Simulation summary

reaction Ir(CH2CHCHCH2)(Cp)* + O* → Ir(CH2CHCHCH2)* + cyclo[CH(O)CHCHCHCH]* on Ir(100) by RPBE//rev-vdW-DF2 (remark: the path may rise further; only an estimate, as no saddle converged) -> activation energy relative to the separately adsorbed reactants 0.36 eV